{"compound": "C4H8N10O8", "space_group": "P-1, #2", "system": "at p = 3 GPa", "method": "PET-OMat-S+D3(BJ) (machine-learned potential)", "min. optical phonon freq. at Γ (imag. as negative) [cm⁻¹]": 80.23}
{"compound": "Ba6MgLi", "space_group": "I4/mmm", "method": "hybrid DFT (HSE06)", "min. optical phonon freq. at Γ (imag. as negative) [cm⁻¹]": 38.35}